Computed values

At the r2SCAN+rVV10 level, the reaction Si-O + HCl → Si-Cl + H-O of one molecule with one Si-O bond in Si₃₂C₁₆O₄₈H₃₂ supercell representing OSG (SiCOH) with one CH₂ bridge per three oxygen bridges (avg. over 3 typical bond sites) (remark: this method missed its lab check on reaction energies; the glass is a bond-switching model; at some sites the attacked bond doesn't fully break) shows a reaction energy ΔE referenced to the isolated molecule and the bare glass, negative if favorable of 1.09 eV.